{"compound": "4H-SiC", "space_group": "P63mc", "system": "As on Si's site next to Cl on C's site, 4H polytype, charge -1, spin 1/2, on the hexagonal site of C and the hexagonal site of Si, about C1 symmetry, nucleus: C with 4 Si at 1.88 to 1.89 Å, 4.42 Å from the atom with the most spin", "method": "r²SCAN on HSE06 geometries", "remark": "in a test radical the isotropic part was over 25% off the all-electron value", "isotropic ¹³C hyperfine coupling constant [MHz]": 25.3, "dipolar ¹³C hyperfine coupling constant T (A∥ = a_iso + 2T) [MHz]": 1.23}
{"compound": "C", "space_group": "Fd-3m", "system": "vacancy of C next to a vacancy of C, charge -1, spin 1/2, about Cs symmetry, nucleus: C with 4 C at 1.54 to 1.55 Å, 2.46 Å from the atom with the most spin, mean of 2 alike", "method": "r²SCAN on HSE06 geometries", "remark": "may be spin-contaminated; in a test radical the isotropic part was over 25% off the all-electron value", "isotropic ¹³C hyperfine coupling constant [MHz]": 29.0, "dipolar ¹³C hyperfine coupling constant T (A∥ = a_iso + 2T) [MHz]": 3.54}